Computed values

Task: estimate the B3LYP-D4/C-PCM result for the first intermediate in the aqueous cleavage of the Si-N bond of Si(NHSiH3)(NH2)2-NHSiH3 (a cluster model of silicon nitride) by water (helped by NH3) (3 further explicit waters, etchant at 1 mol/L, associative path; at this point: adduct).
Answer: Si–N distance to the leaving group 1.760 Å, d(Si–O) of the new bond 1.882 Å and angle subtended at the central atom by the added group and the leaving group 90 deg

Q: What does B3LYP-D4/C-PCM give for the second intermediate in the aqueous cleavage of the Si-N bond of Si(NH$_{2}$)$_{3}$-NH$_{2}$ (a cluster model of silicon nitride) by water (4 further explicit waters, in pure water, associative path; at this point: adduct)?
A: The Si–N distance to the leaving group is 2.082 Å, the d(Si–O) of the new bond is 1.752 Å and the angle subtended at the central atom by the added group and the leaving group is 176 deg.

Q: What does B3LYP-D4/C-PCM give for the second intermediate in the aqueous cleavage of the Si-N bond of Si(NH2)(OH)2-NHSiH3 (a cluster model of silicon nitride) by two HF (3 further explicit waters, etchant at 1 mol/L, its parts already together, associative path; at this point: adduct)?
A: The Si–N distance to the leaving group is 1.969 Å, the d(Si–F) of the new bond is 1.646 Å and the angle subtended at the central atom by the added group and the leaving group is 86 deg.

Task: estimate the B3LYP-D4/C-PCM result for the first intermediate in the aqueous cleavage of the Si-N bond of SiF3-N(SiH3)2 (a cluster model of silicon nitride) by acetic acid (3 further explicit waters, etchant at 1 mol/L, associative path; at this point: adduct).
Answer: Si–N distance to the leaving group 1.728 Å, d(Si–O) of the new bond 1.719 Å and angle subtended at the central atom by the added group and the leaving group 122 deg

Q: What does B3LYP-D4/C-PCM give for the third transition state in the aqueous cleavage of the Si-N bond of Si(OSiH3)(NH2)2-NHSiH3 (a cluster model of silicon oxynitride) by H2PO4⁻ (3 further explicit waters, etchant at 1 mol/L, associative path; at this point: Si-N breaks)?
A: The Si–N distance to the leaving group is 2.882 Å and the magnitude of the imaginary frequency ν‡ is 44 1/cm.

Q: What does B3LYP-D4/C-PCM give for the fourth transition state in the aqueous cleavage of the Si-N bond of Si(NH2)F2-NHSiH3 (a cluster model of silicon nitride) by H3PO4 with H3O⁺ (3 further explicit waters, etchant at 1 mol/L, its parts already together, associative path; at this point: H transfer)?
A: The Si–N distance to the leaving group is 1.942 Å and the magnitude of the imaginary frequency ν‡ is 228 1/cm.

Task: estimate the B3LYP-D4/C-PCM result for the second transition state in the aqueous cleavage of the Si-N bond of Si(NH2)2(OH)-NHSiH3 (a cluster model of silicon nitride) by water (6 further explicit waters, in pure water, associative path; at this point: H transfer).
Answer: Si–N distance to the leaving group 1.737 Å and magnitude of the imaginary frequency ν‡ 756 1/cm

Q: What does B3LYP-D4/C-PCM give for the third transition state in the aqueous cleavage of the Si-N bond of Si(NH2)(OH)2-NHSiH3 (a cluster model of silicon nitride) by HF with H3PO4 (3 further explicit waters, etchant at 1 mol/L, its parts already together, associative path; at this point: Si-F forms and H transfer)?
A: The Si–N distance to the leaving group is 1.935 Å, the magnitude of the imaginary frequency ν‡ is 243 1/cm, the length of the partially formed Si-F bond is 2.466 Å and the angle between the forming bond and the leaving-group bond is 84 deg.